{"compound": "LaYTi2O6", "space_group": "P4/mmm", "system": "at 1.5 GPa", "method": "DFT-r2SCAN", "atomic volume [Å3/atom]": 12}
{"compound": "In3GaSe3S", "system": "sheet", "method": "DFT-PBEsol", "remark": "doubtful", "valence band maximum below the vacuum level [eV]": 6.0}